DFT results

| Compound | Space group | System | Theory | Result |
|---|---|---|---|---|
| rhombohedral Al5Ta | R-3c | - | PBE | density of states within about 0.4 eV of the Fermi energy 0.273 states/eV per atom |
| trigonal Ti2SiGe3 | P3m1 | on the lattice of Sn2SiGe3 | optB88-vdW | density of states within about 0.4 eV of the Fermi energy 0.614 states/eV per atom |
| trigonal NbTaC2 | P3m1 | on the lattice of TaNbN2 | PBE | density of states within about 0.4 eV of the Fermi energy 0.487 states/eV per atom |
| ZrCo6Ge3Si3 | P-6m2 | -0.8% uniaxial strain along [1-100] | PBEsol | density of states within about 0.4 eV of the Fermi energy 0.688 states/eV per atom; E_strained − E_unstrained 0.811 meV/atom; stress along the uniaxial loading direction (positive for tension) -2.498 GPa |
| TaFeGe | P-62m | no spin | PBEsol | density of states within about 0.4 eV of the Fermi energy 0.786 states/eV per atom; energy relative to the ferromagnetically initialized state 0.00 meV per Fe atom |
| FeCu3Co4Mn4Ni4 | I4mm | at 5 GPa | PBE | density of states within about 0.4 eV of the Fermi energy 0.923 states/eV per atom; spin polarisation near the Fermi level 8.54 %; maximum local spin moment 2.782 Bohr magnetons |
| Mo2SiGe3 | Pm | - | PBEsol | density of states within about 0.4 eV of the Fermi energy 0.134 states/eV per atom |
| trigonal NbTiCrN3 | P-3m1 | - | WC | density of states within about 0.4 eV of the Fermi energy 0.438 states/eV per atom; spin polarisation near the Fermi level -0.41 %; maximum local spin moment 2.238 Bohr magnetons |
| rhombohedral Nb6TaN7 | R-3 | - | r2SCAN | density of states within about 0.4 eV of the Fermi energy 0.399 states/eV per atom |
| NbSi7C8 | P3m1 | - | PBE | density of states within about 0.4 eV of the Fermi energy 0.129 states/eV per atom |
| monoclinic Ti6C5N | C2/m | - | LDA | density of states within about 0.4 eV of the Fermi energy 0.199 states/eV per atom |
| CuRu2P2I2 | F-43m | +0.5% uniaxial strain along [111] | RPBE | density of states within about 0.4 eV of the Fermi energy 0.436 states/eV per atom |
| rhombohedral Co8Ge5Si3 | R3 | - | revPBE | density of states within about 0.4 eV of the Fermi energy 0.463 states/eV per atom |
| L10 NiPd | - | - | PBEsol | density of states within about 0.4 eV of the Fermi energy 1.493 states/eV per atom; spin polarisation near the Fermi level -57.02 %; maximum local spin moment 0.783 Bohr magnetons; total energy with respect to the R-3m-ordered phase -33.59 meV/atom |
| orthorhombic Al4Cu3Ag3La2 | Amm2 | -0.8% uniaxial strain along [010] | PBE+D3(BJ) | density of states within about 0.4 eV of the Fermi energy 0.433 states/eV per atom |
| WC | P63mc | - | PBEsol | density of states within about 0.4 eV of the Fermi energy 0.505 states/eV per atom |